First-principles data

Crystal	Symmetry	System	Theory	Remark	Smallest-magnitude principal value of the ¹⁷O hyperfine tensor [MHz]	¹⁷O A-tensor eigenvalue of intermediate magnitude [MHz]	Oxygen-17 hyperfine interaction tensor eigenvalue farthest from zero [MHz]	Core-polarization contribution to the ¹⁷O isotropic hyperfine coupling constant [MHz]
o-hafnium oxide	Pca2_1	aluminum-fluorine pair (Al_Hf–F_O), charge +1, spin 1/2, on the O site with 3 Hf at a mean 2.10 Å, about C1 symmetry, nucleus: O with 1 Al at 1.89 Å and 2 Hf at 2.30 to 2.55 Å, with the most spin	hybrid DFT (HSE06)	a lower, rearranged state exists; the electron may be partly the host's own	52.8	53.4	-264	90.8
alpha-alumina	R-3c	germanium-lanthanum pair (Ge_Al–La_Al), charge 0, spin 1/2, about C1 symmetry, nucleus: O with 3 Al at 1.87 to 2.00 Å and 1 Ge at 2.15 Å, 2.15 Å from the atom with the most spin	hybrid DFT (HSE06)	this charge is never the stable one	-36.8	-36.9	-63.9	6.66